Computed values

## O vacancy near the amorphous SiO$_2$/β-Ga$_2$O$_3$(-201) interface, 0.4 Å into the amorphous SiO2 from interface 1, total charge 0, reaction: the O vacancy + H2 → 2 H on its cations
HSE results
remark: one path at one site in one model; not checked against measurements
energy of the initial state relative to the neutral site alone and H2 in the gas: 0.42 eV
energy of the transition state relative to the neutral site alone and H2 in the gas: 0.76 eV
energy of the final state relative to the neutral site alone and H2 in the gas: -2.19 eV